{"formula": "aqueous half-reaction [Cu(C2H8N2)2(H2O)2]²⁺ + e⁻ ⇌ [Cu(C2H8N2)2]⁺ + 2 H2O", "case": "ligand, in any protonation state: ethylenediamine", "xc": "ωB97M-V/SMD//B3LYP-D4 with no outer waters and a literature proton hydration energy", "remark": "this method missed its lab check; the method's mean absolute error on like measurements is 0.49 V", "E° vs SHE [V]": -0.09}
{"formula": "Y_Hf–V_O complex at the 180° (010) domain wall in orthorhombic Pca2_1 HfO2", "case": "Pbca-like wall with tetragonal mode reversed and polar layers in registry, q = +1, defect pair at (0, 0, 0) and (0.25, -0.25, 0.25) in the nonpolar parent cell, 3-fold coordinated O site, one pair per 53 Å² of wall, wall motion with O passing through the cation plane", "xc": "HSE06 on r²SCAN+rVV10 geometries", "remark": "not checked against measurements; uncorrected for its images' field, which can attract the wall", "domain-wall step barrier through the defect, easier direction [eV]": 1.071, "activation energy of the single wall step that crosses the defect, taken in the harder direction [eV]": 1.149, "maximum cumulative energy rise as the domain wall passes the defect, easier direction [eV]": 1.126, "overall energy barrier for the domain wall to pass the defect, harder direction [eV]": 1.149}
{"formula": "cubic GaAs", "case": "Mn diffusing interstitially, path: the lowest for long-range travel, charge +2", "xc": "DFT (PBEsol)", "remark": "the same calculation in r2SCAN missed its lab check", "migration volume ΔV_m = ∂E_m/∂P [Å³]": 4.1, "slope of migration energy vs. tensile biaxial strain in the (001) plane [meV/%]": -20, "minimum strain derivative of the migration barrier over orientations, uniaxial stress along [110] (tensile strain positive) [meV/%]": -13, "upper limit over orientations of the slope of hopping barrier versus tensile strain, uniaxial loading along [110] [meV/%]": -6}
{"formula": "rock-salt MgO with 1 Be for Mg in 16 formula units", "case": "(001) film at +1% biaxial strain, space group Cm, pseudocubic axes a ≤ b, single domain at 0 K and fixed strain", "xc": "DFT (LDA)", "remark": "the same calculation in r2SCAN+rVV10 missed its lab check; r2SCAN+rVV10 misses the rise in permittivity seen in real (Be,Mg)O films", "⟨ε_s⟩": 10.2, "static dielectric constant ε_s normal to the film plane": 9.29, "static k-value in the a direction": 10.7, "b-axis static dielectric constant": 10.7, "static ε_r along c": 9.29}
{"formula": "gaseous tetrachlorooxotungsten (WOCl4)", "case": "O atom (bonded to W), isolated, in vacuum", "xc": "r²SCAN on r²SCAN+rVV10 geometries", "O Bader charge (ground state) [e]": -0.72, "Bader charge of O with the core hole (hole charge included) [e]": -0.46}
{"formula": "OH-covered Cu2O(100) (5.6 bridging OH per nm²), a model for native Cu oxide", "case": "reaction O-H* + SiMe3(NMe2) → O-SiMe3* + HNMe2 (SiMe3(NMe2) = (dimethylamino)trimethylsilane), surface cell area 1.43 nm²", "xc": "rev-vdW-DF2//r²SCAN+rVV10", "remark": "not checked against measurements", "ΔE, separated reactants → adsorbed products [eV]": -1.54, "overall reaction energy, separated reactants to separated products [eV]": -0.90, "reaction energy for desorption of the gaseous product [eV]": 0.64}
{"formula": "amorphous SiO2 with 4.1 OH/nm²", "case": "(2,4-dimethylpentadienyl)(ethylcyclopentadienyl)ruthenium adsorbed on a full inhibitor layer of trimethoxy(propyl)silane (bound by Si(nPr)(OMe)3 + H* → SiC5H13O2* + CH4O; 2.8 per nm²), less one molecule per cell,, 1.45 nm² supercell, gas pressure 10 Pa", "xc": "transition-state theory on rev-vdW-DF2//r²SCAN+rVV10", "remark": "not checked against measurements; one patch of a glass that a learned potential made; the slab has a lower form; with estimated vibrations", "log10 of the equilibrium fractional coverage by the intact molecule at 250 °C, ignoring reactions": -8.0}
{"formula": "unimolecular gas-phase decomposition of Hf(CF3)Cl3 to HfCl3 + CF3", "xc": "B2GP-PLYP-D3(BJ)//ωB97X-D3(BJ)", "remark": "not checked against measurements", "D_0 [eV]": 3.14}
{"formula": "pristine ruthenium (0001) substrate", "case": "Ga atom (bonded to 3 C, and to 3 Ru of the surface) of intact adsorbed GaEt3, adsorption density 0.99 nm⁻²", "xc": "PBEsol ΔSCF on r²SCAN+rVV10 geometries", "remark": "its lab check passed, but had no case like this; its calibration, in a metal, may not carry over; at best metastable, as a reacted form is lower", "Ga 2p3/2 core-electron binding energy (CEBE) from E_F on a scale anchored to one measured line [eV]": 1115.91}
{"formula": "additional O atom in a-Ir45Ta55", "case": "in one cell, at the highest saddle of the easiest endless path, with nearby atoms Ta 2.01, Ta 2.04, Ta 2.12, Ir 2.21 Å away, without zero-point energy", "xc": "PBEsol on rescaled r²SCAN geometries", "remark": "not checked against measurements; for H in metallic glasses such barriers are mostly above the measured ones; a learned potential made the glass", "per-atom activation energy of the permeation coefficient with spin-triplet O2 gas as the reference [eV]": -1.45}
{"formula": "fcc Rh", "case": "Ta–vacancy complex (Ta_Rh–Va_Rh), at the global minimum of its migration energy profile", "xc": "DFT (r2SCAN)", "remark": "a rival form or path lies close; the same calculation in PBEsol missed its lab check", "lowest eigenvalue of the elastic dipole tensor (positive for lattice expansion) [eV]": -4.3, "intermediate eigenvalue of the elastic dipole tensor (positive for lattice expansion) [eV]": -2.2, "largest principal value of the elastic dipole tensor (positive for lattice expansion) [eV]": -1.9}
{"formula": "amorphous In-Ga-Zn oxide (In:Ga:Zn = 1:1:2)", "case": "O atom (bonded to 1 Ga and 3 Zn at 1.89 to 2.07 Å), defect-free, quenched sample 5", "xc": "LAK on r²SCAN geometries", "remark": "such values missed their lab check; a learned potential made the glass", "oxygen-17 quadrupolar coupling C_Q [MHz]": -2.72}